{"formula": "orthorhombic Rh3CrO6", "sg": "Pbca", "xc": "r2SCAN+U", "ρ [g/cm^3]": 7.55, "energy above the convex hull of competing phases [meV atom⁻¹]": 3}